Relaxed structures from a DFT study of O on C's site at the C core of the basal 90° Shockley partial in SiC (P63mc)

They can include metastable forms and reference structures, such as a clean host or a free molecule. Learned potentials proposed many of the starting structures, and made any amorphous part.

The defect in the dipole's cell (C447OSi448, charge +2), relaxed in r2SCAN:
896
Lattice="19.5304 -20.1947 -1.4829 17.7455 20.1947 1.5496 0 0 12.3107" pbc="T T T"
Si 5.274 -2.266 -0.06
C 19.095 -17.971 -0.022
Si 20.9 -17.348 -0.019
C 20.983 -15.456 0
C 15.688 -15.42 -0.008
Si 17.466 -14.797 -0.001
Si 22.779 -14.835 0.006
C 17.498 -12.906 0.018
C 22.815 -12.929 0.028
Si 15.738 -12.268 0.017
Si 21.043 -12.291 0.026
Si 26.39 -12.329 0.047
C 10.428 -10.404 0.022
C 15.735 -10.391 0.032
C 21.052 -10.395 0.041
Si 13.963 -9.767 0.03
Si 19.273 -9.761 0.041
C 8.645 -7.938 0.007
C 13.939 -7.889 0.044
Si 10.414 -7.331 0.028
C 10.399 -5.474 0.043
C 31.804 -5.319 0.031
Si 6.913 -4.86 -0.013
Si 28.175 -4.598 0.037
C 6.962 -2.991 -0.039
C 33.719 -2.811 0.001
C 28.165 -2.615 0.003
Si 31.954 -2.16 -0.015
C 26.398 -10.408 0.052
Si 24.619 -9.76 0.05
C 19.251 -7.864 0.056
C 24.614 -7.84 0.063
C 29.97 -7.833 0.052
Si 15.695 -7.252 0.053
Si 21.022 -7.236 0.063
Si 26.396 -7.194 0.065
C 15.642 -5.369 0.073
C 20.97 -5.341 0.081
C 26.381 -5.266 0.078
Si 12.131 -4.799 0.071
Si 17.391 -4.725 0.08
Si 22.738 -4.701 0.09
C 12.064 -2.914 0.108
C 17.277 -2.832 0.1
C 22.629 -2.802 0.117
Si 10.298 -2.37 0.138
Si 15.475 -2.214 0.104
Si 20.798 -2.191 0.109
Si 26.237 -2.099 0.128
C 15.248 -0.33 0.126
C 20.595 -0.304 0.126
Si 18.778 0.325 0.114
Si 13.405 0.279 0.159
Si 24.051 0.381 0.182
C 25.878 -0.224 0.297
C 9.837 -0.544 0.391
C 8.256 -0.569 1.128
C 29.58 -0.2 1.309
Si 4.674 0.293 1.434
Si 31.407 0.401 1.44
Si 18.246 -17.33 1.52
C 23.654 -15.476 1.546
C 18.327 -15.441 1.536
Si 14.836 -14.766 1.534
Si 20.114 -14.814 1.543
Si 7.763 -7.344 1.543
C 7.773 -5.49 1.53
C 4.402 -2.886 1.483
C 30.985 -2.76 1.536
Si 7.869 -2.399 1.471
Si 2.681 -2.219 1.478
Si 34.654 -2.19 1.536
Si 29.196 -2.076 1.506
C 2.871 -0.323 1.454
C 34.853 -0.293 1.503
Si 36.669 0.334 1.517
C 4.915 2.179 1.46
C 31.581 2.281 1.507
Si 6.76 2.757 1.461
Si 33.363 2.891 1.521
Si 28.17 3.035 1.53
C 6.818 4.662 1.499
C 28.182 4.874 1.544
Si 29.951 5.465 1.543
C 12.206 9.773 1.549
Si 10.429 10.427 1.543
C 15.795 12.309 1.533
C 21.094 12.283 1.54
Si 17.579 12.93 1.532
Si 22.864 12.887 1.543
Si 12.238 12.967 1.53
C 17.633 14.824 1.514
C 22.892 14.76 1.525
Si 19.424 15.449 1.511
Si 14.091 15.48 1.509
C 19.535 17.347 1.486
Si 17.794 17.992 1.483
C 25.489 -12.956 1.581
C 14.856 -12.888 1.553
C 20.151 -12.916 1.561
Si 13.093 -12.259 1.552
Si 18.385 -12.281 1.56
Si 23.713 -12.306 1.573
C 13.086 -10.395 1.566
C 18.388 -10.393 1.576
C 23.725 -10.398 1.586
Si 11.312 -9.791 1.562
Si 16.614 -9.76 1.575
Si 21.943 -9.761 1.584
Si 27.29 -9.762 1.595
C 11.297 -7.928 1.568
C 16.587 -7.871 1.59
C 21.928 -7.855 1.599
C 27.293 -7.829 1.601
Si 13.051 -7.285 1.584
Si 18.352 -7.242 1.597
Si 23.706 -7.22 1.605
Si 29.076 -7.187 1.59
C 13.014 -5.413 1.605
C 18.296 -5.354 1.615
C 23.666 -5.316 1.623
C 29.087 -5.246 1.577
Si 9.536 -4.904 1.595
Si 14.749 -4.746 1.615
Si 20.054 -4.717 1.623
Si 25.444 -4.66 1.627
Si 30.917 -4.671 1.567
C 9.546 -3.073 1.649
C 14.647 -2.854 1.641
C 19.94 -2.821 1.644
Si 18.127 -2.201 1.64
C 10.508 2.086 1.632
C 15.948 2.203 1.632
C 21.261 2.23 1.636
C 26.44 2.39 1.635
Si 12.307 2.768 1.628
Si 17.708 2.839 1.627
Si 22.99 2.886 1.638
C 12.24 4.669 1.593
C 17.622 4.726 1.603
C 22.929 4.764 1.607
Si 8.628 5.274 1.557
Si 14.024 5.33 1.594
Si 19.383 5.368 1.602
Si 24.666 5.441 1.594
C 8.637 7.208 1.552
C 13.995 7.238 1.574
C 19.344 7.259 1.581
C 24.648 7.306 1.577
C 29.954 7.329 1.561
Si 12.205 7.858 1.565
Si 17.56 7.88 1.576
Si 22.871 7.902 1.578
Si 28.182 7.936 1.563
C 17.55 9.771 1.557
C 22.857 9.771 1.563
Si 15.775 10.406 1.551
Si 21.087 10.399 1.558
Si 26.397 10.394 1.566
C 25.359 -2.751 1.663
Si 12.859 -2.254 1.657
Si 23.494 -2.168 1.661
C 12.559 -0.374 1.727
C 17.929 -0.315 1.651
C 23.245 -0.283 1.709
Si 16.106 0.311 1.656
Si 21.427 0.342 1.668
Si 10.679 0.191 1.842
Si 26.607 0.553 1.864
Si 7.464 0.207 2.779
Si 28.847 0.563 2.822
C 5.589 -0.363 2.912
C 6.993 -2.982 3.013
Si 5.312 -2.257 3.001
C 32.205 -0.266 2.992
Si 2.041 0.32 2.995
Si 34.025 0.355 3.038
C 7.679 2.1 2.981
C 2.228 2.21 3.005
C 29.009 2.398 3.048
Si 4.047 2.825 3.005
Si 5.93 5.321 3.044
Si 16.769 15.462 3.049
C 16.877 17.363 3.028
C 19.094 -17.97 3.06
Si 20.901 -17.346 3.066
C 20.983 -15.454 3.081
C 15.687 -15.42 3.07
Si 17.465 -14.797 3.077
Si 22.78 -14.834 3.091
C 17.498 -12.906 3.095
C 22.816 -12.929 3.109
Si 15.738 -12.268 3.094
Si 21.044 -12.291 3.105
Si 26.39 -12.33 3.128
C 10.429 -10.406 3.099
C 15.735 -10.391 3.11
C 21.052 -10.395 3.119
C 26.398 -10.408 3.132
Si 13.963 -9.769 3.108
Si 19.273 -9.761 3.118
Si 24.619 -9.76 3.129
C 8.646 -7.945 3.086
C 13.939 -7.893 3.121
C 19.25 -7.864 3.134
C 24.614 -7.84 3.141
C 29.97 -7.832 3.129
Si 10.417 -7.346 3.111
Si 15.695 -7.253 3.131
Si 21.022 -7.236 3.14
Si 26.396 -7.194 3.143
C 10.408 -5.499 3.129
C 31.804 -5.319 3.108
Si 6.924 -4.853 3.056
Si 12.136 -4.811 3.15
Si 28.175 -4.598 3.114
C 33.718 -2.811 3.08
C 28.165 -2.616 3.08
Si 31.953 -2.16 3.064
C 34.197 2.241 3.059
Si 9.547 2.688 3.131
Si 30.772 2.959 3.052
C 9.53 4.621 3.112
C 14.943 4.71 3.138
C 20.284 4.739 3.145
C 25.552 4.836 3.134
C 30.812 4.823 3.077
Si 11.324 5.292 3.124
Si 16.714 5.354 3.137
Si 22.034 5.389 3.141
Si 27.304 5.48 3.093
C 11.313 7.216 3.106
C 16.675 7.252 3.117
C 22.001 7.271 3.12
C 27.298 7.335 3.101
Si 9.531 7.855 3.092
Si 14.887 7.871 3.11
Si 20.221 7.887 3.117
Si 25.522 7.923 3.112
C 9.536 9.78 3.082
C 14.882 9.772 3.092
C 20.207 9.768 3.1
C 25.512 9.781 3.106
Si 13.104 10.411 3.086
Si 18.436 10.403 3.093
Si 23.737 10.391 3.101
C 13.122 12.326 3.071
C 18.451 12.299 3.075
C 23.736 12.262 3.085
Si 14.915 12.941 3.069
Si 20.227 12.916 3.075
C 14.965 14.841 3.051
C 20.274 14.804 3.057
Si 22.052 15.415 3.059
C 15.644 -5.371 3.15
C 20.97 -5.341 3.159
C 26.381 -5.266 3.156
Si 17.392 -4.726 3.157
Si 22.738 -4.701 3.167
C 12.08 -2.928 3.189
C 17.281 -2.833 3.177
C 22.629 -2.802 3.195
Si 10.315 -2.401 3.217
Si 15.483 -2.216 3.181
Si 20.798 -2.192 3.186
Si 26.237 -2.1 3.205
C 15.261 -0.331 3.202
C 20.596 -0.305 3.202
Si 13.426 0.28 3.239
Si 18.78 0.325 3.188
C 13.253 2.171 3.175
C 18.618 2.216 3.169
C 23.877 2.264 3.184
Si 15.027 2.819 3.165
Si 20.363 2.856 3.17
Si 25.573 2.982 3.171
Si 24.05 0.381 3.259
C 25.879 -0.224 3.374
C 9.89 -0.569 3.495
C 8.306 -0.562 4.179
C 29.573 -0.2 4.387
C 4.421 -2.878 4.547
Si 7.886 -2.389 4.527
Si 2.698 -2.216 4.549
C 2.915 -0.321 4.516
Si 4.75 0.288 4.484
Si 31.406 0.403 4.518
C 4.936 2.178 4.531
Si 6.78 2.761 4.536
C 17.974 19.889 4.546
Si 18.244 -17.329 4.598
C 23.662 -15.485 4.626
C 18.325 -15.44 4.614
Si 14.836 -14.767 4.612
Si 20.112 -14.813 4.621
C 14.856 -12.888 4.63
C 20.15 -12.915 4.639
Si 13.094 -12.26 4.63
Si 18.384 -12.281 4.638
C 13.088 -10.397 4.644
Si 11.313 -9.795 4.642
Si 7.764 -7.345 4.62
C 7.775 -5.491 4.604
Si 30.916 -4.671 4.644
C 30.983 -2.76 4.614
Si 34.654 -2.189 4.615
Si 29.194 -2.077 4.583
C 34.852 -0.292 4.583
Si 36.668 0.335 4.601
C 31.58 2.281 4.585
Si 33.363 2.892 4.599
Si 28.171 3.034 4.607
C 6.824 4.667 4.581
C 28.182 4.874 4.621
Si 8.631 5.281 4.636
Si 29.952 5.464 4.62
C 8.639 7.212 4.63
C 29.955 7.328 4.638
Si 12.207 7.861 4.643
Si 28.182 7.935 4.641
C 12.207 9.775 4.627
C 17.551 9.772 4.635
C 22.857 9.769 4.642
Si 10.429 10.428 4.62
Si 15.775 10.406 4.628
Si 21.087 10.399 4.636
Si 26.397 10.389 4.644
C 15.795 12.309 4.611
C 21.095 12.283 4.617
Si 17.579 12.93 4.61
Si 22.866 12.887 4.62
Si 12.238 12.967 4.607
C 17.632 14.823 4.593
C 22.899 14.761 4.601
Si 19.422 15.449 4.592
Si 14.091 15.48 4.587
C 19.53 17.346 4.57
Si 17.79 17.993 4.566
C 25.493 -12.965 4.664
Si 23.716 -12.309 4.653
C 18.388 -10.393 4.653
C 23.726 -10.4 4.664
Si 16.614 -9.76 4.652
Si 21.943 -9.762 4.662
Si 27.29 -9.761 4.673
C 11.3 -7.936 4.65
C 16.587 -7.872 4.668
C 21.928 -7.856 4.677
C 27.293 -7.829 4.679
Si 13.053 -7.29 4.663
Si 18.352 -7.243 4.675
Si 23.706 -7.22 4.683
Si 29.076 -7.187 4.667
C 13.019 -5.42 4.683
C 18.297 -5.354 4.693
C 23.666 -5.316 4.701
C 29.087 -5.246 4.655
Si 9.539 -4.912 4.672
Si 14.753 -4.748 4.694
Si 20.055 -4.717 4.701
Si 25.444 -4.66 4.705
C 9.555 -3.085 4.726
C 14.658 -2.857 4.719
C 19.942 -2.822 4.722
C 25.36 -2.751 4.741
Si 12.874 -2.257 4.734
Si 18.131 -2.202 4.717
Si 23.493 -2.169 4.738
C 17.94 -0.316 4.726
Si 16.124 0.311 4.729
Si 21.426 0.342 4.746
C 10.522 2.084 4.704
C 15.953 2.204 4.706
C 21.26 2.23 4.714
C 26.44 2.39 4.713
Si 12.315 2.77 4.703
Si 17.711 2.84 4.703
Si 22.99 2.886 4.716
C 12.245 4.673 4.67
C 17.624 4.728 4.68
C 22.929 4.764 4.684
Si 14.028 5.332 4.671
Si 19.384 5.369 4.679
Si 24.666 5.44 4.672
C 13.996 7.24 4.652
C 19.344 7.259 4.659
C 24.648 7.306 4.655
Si 17.561 7.881 4.653
Si 22.87 7.9 4.656
C 12.593 -0.374 4.804
C 23.245 -0.283 4.786
Si 10.718 0.182 4.929
Si 26.603 0.554 4.939
Si 7.5 0.207 5.84
Si 28.851 0.565 5.903
C 5.627 -0.365 5.984
C 19.096 -17.97 6.134
Si 20.903 -17.348 6.138
C 15.686 -15.42 6.148
Si 6.928 -4.849 6.128
C 7.001 -2.979 6.077
Si 5.325 -2.253 6.071
Si 31.952 -2.16 6.142
C 32.202 -0.266 6.07
Si 2.073 0.317 6.067
Si 34.023 0.356 6.116
C 7.702 2.095 6.056
C 2.242 2.208 6.082
C 34.196 2.242 6.137
C 29.008 2.398 6.126
Si 4.068 2.811 6.085
Si 30.771 2.959 6.13
Si 5.941 5.305 6.131
C 13.122 12.327 6.149
Si 14.915 12.941 6.147
C 14.965 14.841 6.129
C 20.28 14.806 6.133
Si 22.06 15.421 6.132
Si 16.769 15.463 6.128
C 16.876 17.363 6.108
C 20.983 -15.455 6.157
Si 17.465 -14.796 6.155
Si 22.781 -14.837 6.165
C 17.498 -12.906 6.173
C 22.815 -12.931 6.185
Si 15.738 -12.268 6.173
Si 21.044 -12.291 6.182
Si 26.392 -12.329 6.205
C 10.429 -10.405 6.179
C 15.735 -10.391 6.188
C 21.052 -10.395 6.197
C 26.399 -10.408 6.209
Si 13.963 -9.769 6.187
Si 19.273 -9.761 6.196
Si 24.619 -9.76 6.206
C 8.646 -7.942 6.165
C 13.939 -7.892 6.203
C 19.25 -7.864 6.212
C 24.614 -7.84 6.219
C 29.97 -7.832 6.207
Si 10.419 -7.347 6.19
Si 15.696 -7.254 6.21
Si 21.022 -7.236 6.218
Si 26.396 -7.194 6.221
C 10.412 -5.501 6.209
C 15.646 -5.372 6.23
C 20.97 -5.341 6.237
C 26.381 -5.266 6.234
C 31.804 -5.318 6.186
Si 12.142 -4.814 6.226
Si 17.394 -4.727 6.236
Si 22.738 -4.701 6.245
Si 28.175 -4.599 6.192
C 33.717 -2.811 6.158
C 28.165 -2.616 6.158
C 13.27 2.177 6.246
C 18.617 2.216 6.248
Si 9.568 2.695 6.201
Si 15.036 2.824 6.24
Si 20.363 2.855 6.248
Si 25.573 2.982 6.25
C 9.538 4.626 6.186
C 14.948 4.714 6.215
C 20.284 4.739 6.223
C 25.553 4.836 6.212
C 30.812 4.823 6.155
Si 11.33 5.298 6.2
Si 16.718 5.357 6.214
Si 22.033 5.388 6.219
Si 27.305 5.48 6.171
C 11.315 7.22 6.183
C 16.677 7.254 6.195
C 22.001 7.27 6.199
C 27.298 7.335 6.179
Si 9.533 7.857 6.17
Si 14.889 7.874 6.187
Si 20.221 7.887 6.195
Si 25.522 7.923 6.191
C 9.537 9.782 6.16
C 14.883 9.773 6.17
C 20.208 9.769 6.178
C 25.512 9.779 6.185
Si 13.105 10.413 6.163
Si 18.437 10.404 6.171
Si 23.737 10.391 6.179
C 18.453 12.3 6.152
C 23.737 12.261 6.162
Si 20.229 12.918 6.152
C 12.096 -2.935 6.262
C 17.287 -2.834 6.256
C 22.63 -2.802 6.273
Si 10.337 -2.407 6.281
Si 15.491 -2.217 6.259
Si 20.798 -2.192 6.264
Si 26.238 -2.101 6.283
C 15.29 -0.331 6.273
C 20.596 -0.305 6.281
Si 13.475 0.285 6.3
Si 18.779 0.325 6.268
Si 24.05 0.382 6.337
C 23.877 2.264 6.262
C 9.942 -0.579 6.55
C 25.885 -0.224 6.453
C 8.391 -0.571 7.204
C 29.572 -0.2 7.466
C 4.432 -2.88 7.621
Si 7.897 -2.378 7.581
Si 2.709 -2.214 7.624
C 2.935 -0.324 7.592
Si 4.806 0.27 7.584
Si 31.406 0.404 7.597
C 4.96 2.164 7.615
Si 6.818 2.698 7.633
C 19.541 17.348 7.643
Si 17.799 17.993 7.641
C 17.992 19.89 7.618
Si 18.245 -17.329 7.673
C 23.661 -15.485 7.698
C 18.325 -15.441 7.691
Si 14.836 -14.766 7.69
Si 20.112 -14.814 7.697
C 25.492 -12.964 7.736
C 14.856 -12.888 7.708
C 20.15 -12.916 7.716
Si 13.093 -12.259 7.708
Si 18.384 -12.281 7.715
Si 23.716 -12.309 7.728
C 13.087 -10.396 7.723
C 18.388 -10.393 7.731
C 23.726 -10.4 7.741
Si 11.312 -9.791 7.722
Si 16.614 -9.76 7.731
Si 21.944 -9.762 7.74
C 11.299 -7.93 7.733
C 16.588 -7.871 7.747
Si 7.763 -7.337 7.697
Si 13.052 -7.285 7.744
Si 29.076 -7.187 7.745
C 7.776 -5.48 7.682
C 29.087 -5.246 7.733
Si 9.541 -4.903 7.746
Si 30.916 -4.671 7.722
C 30.983 -2.76 7.692
Si 34.656 -2.189 7.691
Si 29.193 -2.078 7.662
C 34.855 -0.292 7.657
Si 36.674 0.335 7.671
C 31.579 2.282 7.663
Si 33.362 2.892 7.677
Si 28.17 3.034 7.686
C 6.841 4.632 7.672
C 12.256 4.684 7.746
C 28.182 4.874 7.699
Si 8.638 5.276 7.713
Si 14.034 5.338 7.748
Si 29.951 5.464 7.699
C 8.64 7.21 7.708
C 14 7.244 7.729
C 19.344 7.26 7.737
C 24.648 7.306 7.733
C 29.955 7.328 7.716
Si 12.21 7.863 7.72
Si 17.561 7.882 7.731
Si 22.871 7.901 7.735
Si 28.182 7.935 7.719
C 12.208 9.777 7.704
C 17.551 9.772 7.713
C 22.857 9.77 7.72
Si 10.429 10.428 7.698
Si 15.776 10.407 7.706
Si 21.088 10.4 7.714
Si 26.397 10.391 7.723
C 15.796 12.31 7.689
C 21.097 12.285 7.695
Si 17.58 12.931 7.688
Si 22.868 12.89 7.696
Si 12.238 12.967 7.685
C 17.635 14.824 7.67
C 22.903 14.764 7.676
Si 14.09 15.48 7.665
Si 19.427 15.451 7.668
Si 27.291 -9.761 7.75
C 21.928 -7.856 7.755
C 27.293 -7.829 7.756
Si 18.352 -7.242 7.753
Si 23.706 -7.22 7.76
C 13.017 -5.413 7.767
C 18.297 -5.354 7.772
C 23.666 -5.316 7.778
Si 14.754 -4.747 7.773
Si 20.055 -4.717 7.779
Si 25.444 -4.66 7.783
C 9.557 -3.081 7.787
C 14.661 -2.857 7.798
C 19.942 -2.822 7.801
C 25.36 -2.751 7.818
Si 12.881 -2.254 7.806
Si 18.13 -2.202 7.798
Si 23.494 -2.169 7.816
C 12.66 -0.368 7.846
C 17.936 -0.316 7.81
Si 16.119 0.312 7.815
Si 21.427 0.342 7.825
C 10.556 2.108 7.763
C 15.95 2.204 7.788
C 21.26 2.23 7.792
C 26.44 2.39 7.791
Si 12.333 2.787 7.773
Si 17.709 2.84 7.783
Si 22.99 2.886 7.794
C 17.624 4.728 7.759
C 22.929 4.764 7.762
Si 19.384 5.369 7.757
Si 24.666 5.44 7.75
C 23.247 -0.283 7.864
Si 10.846 0.211 7.929
Si 26.604 0.554 8.021
Si 8.026 0.115 9.016
Si 28.851 0.565 8.985
Si 5.322 -2.231 9.15
C 5.646 -0.388 9.086
C 32.205 -0.266 9.146
Si 2.068 0.315 9.13
Si 4.066 2.81 9.149
C 19.096 -17.971 9.21
Si 20.902 -17.349 9.211
C 20.982 -15.456 9.232
C 15.687 -15.42 9.226
Si 17.465 -14.797 9.232
Si 22.78 -14.837 9.238
C 8.645 -7.936 9.242
Si 6.936 -4.829 9.207
C 7.023 -2.934 9.168
C 33.718 -2.811 9.234
C 28.165 -2.616 9.236
Si 31.953 -2.16 9.219
Si 34.026 0.356 9.191
C 7.793 2.035 9.179
C 2.24 2.206 9.153
C 34.196 2.241 9.214
C 29.008 2.398 9.204
Si 30.771 2.959 9.209
C 30.811 4.823 9.233
Si 5.94 5.306 9.197
Si 27.304 5.48 9.249
Si 9.534 7.855 9.247
C 9.537 9.78 9.238
C 14.883 9.773 9.248
Si 13.105 10.412 9.242
Si 18.437 10.405 9.249
C 13.122 12.327 9.227
C 18.454 12.3 9.23
C 23.738 12.266 9.24
Si 14.916 12.941 9.224
Si 20.231 12.92 9.23
C 14.966 14.841 9.207
C 20.283 14.807 9.21
Si 22.065 15.426 9.206
Si 16.77 15.463 9.204
C 16.879 17.363 9.182
C 17.498 -12.906 9.251
C 22.815 -12.931 9.261
Si 15.738 -12.268 9.25
Si 21.043 -12.291 9.259
Si 26.391 -12.33 9.279
C 10.428 -10.404 9.257
C 15.735 -10.391 9.266
C 21.052 -10.395 9.275
C 26.399 -10.408 9.286
Si 13.963 -9.768 9.265
Si 19.273 -9.761 9.274
Si 24.619 -9.76 9.283
C 13.94 -7.891 9.28
C 19.251 -7.864 9.29
C 24.614 -7.84 9.296
C 29.97 -7.833 9.285
Si 10.416 -7.333 9.271
Si 15.696 -7.253 9.288
Si 21.022 -7.236 9.296
Si 26.396 -7.193 9.298
C 10.403 -5.481 9.292
C 15.645 -5.37 9.309
C 20.97 -5.341 9.315
C 26.381 -5.266 9.312
C 31.804 -5.319 9.264
Si 12.128 -4.79 9.302
Si 17.393 -4.726 9.315
Si 22.738 -4.701 9.323
Si 28.175 -4.598 9.27
C 12.057 -2.902 9.334
C 17.282 -2.833 9.335
Si 10.289 -2.313 9.32
Si 15.484 -2.215 9.341
Si 20.798 -2.192 9.343
Si 18.778 0.325 9.348
C 13.257 2.176 9.333
C 18.616 2.216 9.327
C 23.877 2.264 9.34
Si 9.603 2.713 9.28
Si 15.03 2.821 9.323
Si 20.363 2.856 9.326
Si 25.573 2.982 9.329
C 9.552 4.634 9.263
C 14.945 4.712 9.294
C 20.284 4.739 9.301
C 25.552 4.836 9.29
Si 11.337 5.303 9.277
Si 16.716 5.355 9.293
Si 22.033 5.389 9.297
C 11.318 7.222 9.261
C 16.676 7.253 9.273
C 22.001 7.271 9.277
C 27.298 7.335 9.257
Si 14.889 7.874 9.267
Si 20.221 7.888 9.273
Si 25.522 7.924 9.269
C 20.208 9.77 9.256
C 25.512 9.782 9.263
Si 23.737 10.394 9.256
C 22.63 -2.802 9.35
Si 26.238 -2.1 9.361
C 9.954 -0.443 9.415
C 15.269 -0.33 9.365
C 20.596 -0.305 9.36
Si 13.44 0.283 9.395
Si 24.051 0.382 9.416
C 25.883 -0.224 9.531
C 29.579 -0.2 10.544
Si 4.748 0.27 10.605
C 4.421 -2.882 10.701
Si 2.697 -2.217 10.699
Si 29.195 -2.076 10.739
O 7.754 -0.664 10.732
C 2.904 -0.325 10.667
C 34.855 -0.293 10.734
Si 36.673 0.334 10.746
Si 31.407 0.402 10.674
C 4.945 2.165 10.679
C 31.58 2.281 10.74
Si 6.797 2.724 10.677
C 6.833 4.643 10.73
C 17.635 14.824 10.746
Si 14.091 15.48 10.742
Si 19.427 15.45 10.743
C 19.54 17.346 10.716
Si 17.799 17.993 10.715
C 17.989 19.889 10.69
Si 18.245 -17.33 10.751
C 23.658 -15.483 10.773
C 18.326 -15.441 10.769
Si 14.836 -14.766 10.767
Si 20.113 -14.814 10.774
C 25.49 -12.962 10.81
C 14.856 -12.888 10.786
C 20.151 -12.916 10.794
Si 13.093 -12.259 10.786
Si 18.385 -12.281 10.793
Si 23.715 -12.307 10.804
C 13.086 -10.396 10.8
C 18.388 -10.393 10.809
C 23.726 -10.399 10.818
Si 11.312 -9.79 10.798
Si 16.614 -9.76 10.808
Si 21.943 -9.762 10.817
Si 27.29 -9.762 10.828
C 11.299 -7.929 10.806
C 16.588 -7.871 10.824
C 21.928 -7.856 10.832
C 27.293 -7.829 10.834
Si 7.766 -7.33 10.775
Si 13.05 -7.281 10.818
Si 18.352 -7.242 10.831
Si 23.706 -7.22 10.838
Si 29.076 -7.187 10.823
C 7.775 -5.467 10.764
C 13.011 -5.405 10.838
C 18.296 -5.354 10.85
C 29.087 -5.246 10.811
Si 9.532 -4.86 10.819
Si 14.747 -4.743 10.849
Si 30.917 -4.671 10.8
C 30.984 -2.76 10.769
Si 7.808 -2.416 10.752
Si 34.656 -2.19 10.768
Si 33.363 2.892 10.754
Si 28.17 3.035 10.764
C 12.247 4.674 10.827
C 17.623 4.727 10.837
C 22.929 4.764 10.84
C 28.182 4.874 10.777
Si 8.635 5.272 10.787
Si 14.028 5.332 10.828
Si 19.383 5.368 10.835
Si 24.666 5.441 10.828
Si 29.951 5.465 10.777
C 8.639 7.207 10.785
C 13.997 7.24 10.807
C 19.344 7.259 10.814
C 24.647 7.306 10.811
C 29.954 7.329 10.794
Si 12.207 7.86 10.8
Si 17.561 7.881 10.809
Si 22.871 7.902 10.812
Si 28.182 7.936 10.797
C 12.207 9.775 10.783
C 17.551 9.772 10.791
C 22.858 9.772 10.798
Si 10.429 10.427 10.776
Si 15.776 10.407 10.785
Si 21.089 10.402 10.791
Si 26.397 10.395 10.801
C 15.796 12.31 10.766
C 21.1 12.289 10.773
Si 17.58 12.931 10.765
Si 22.872 12.898 10.774
Si 12.238 12.967 10.763
C 22.91 14.778 10.754
C 23.666 -5.316 10.856
Si 20.054 -4.717 10.857
Si 25.444 -4.66 10.861
C 9.523 -2.988 10.864
C 14.642 -2.851 10.873
C 19.941 -2.821 10.878
C 25.36 -2.751 10.896
Si 12.851 -2.248 10.883
Si 18.128 -2.201 10.876
Si 23.494 -2.168 10.894
C 12.545 -0.372 10.949
C 17.933 -0.315 10.888
C 23.245 -0.283 10.942
Si 16.112 0.312 10.896
Si 21.427 0.342 10.902
C 10.524 2.104 10.863
C 15.948 2.204 10.868
C 21.26 2.23 10.87
C 26.44 2.39 10.869
Si 12.316 2.772 10.864
Si 17.708 2.84 10.861
Si 22.99 2.886 10.872
Si 10.646 0.202 10.996
Si 26.608 0.554 11.101
Si 28.848 0.563 12.059
C 5.479 -0.367 12.206
C 32.207 -0.266 12.224
Si 7.257 0.185 12.155
Si 2.053 0.316 12.212
C 7.655 2.05 12.217
C 2.234 2.206 12.23
Si 4.056 2.815 12.223
Si 34.026 0.355 12.268
C 34.197 2.241 12.291
C 29.009 2.398 12.282
Si 30.772 2.959 12.286
C 9.523 4.607 12.345
C 30.812 4.823 12.311
Si 5.934 5.313 12.268
Si 27.304 5.48 12.326
C 11.311 7.212 12.338
C 27.297 7.335 12.334
Si 9.531 7.854 12.325
Si 14.887 7.871 12.344
Si 20.221 7.887 12.35
Si 25.522 7.925 12.346
C 9.536 9.779 12.315
C 14.882 9.772 12.326
C 20.208 9.77 12.332
C 25.512 9.783 12.34
Si 13.104 10.412 12.32
Si 18.437 10.404 12.326
Si 23.738 10.397 12.333
C 13.122 12.327 12.304
C 18.453 12.3 12.307
C 23.739 12.271 12.318
Si 14.916 12.941 12.302
Si 20.229 12.919 12.307
C 14.966 14.841 12.284
C 20.28 14.806 12.288
Si 22.06 15.423 12.286
Si 16.77 15.463 12.281
C 16.879 17.363 12.258
C 13.251 2.172 12.412
C 18.616 2.216 12.404
C 23.877 2.264 12.417
Si 9.544 2.667 12.363
Si 15.025 2.818 12.401
Si 20.363 2.856 12.404
Si 25.572 2.982 12.405
C 14.942 4.709 12.372
C 20.284 4.739 12.378
C 25.552 4.836 12.367
Si 11.322 5.286 12.357
Si 16.714 5.354 12.371
Si 22.033 5.389 12.375
C 16.675 7.252 12.35
C 22 7.271 12.354
C 17.98 19.889 13.77
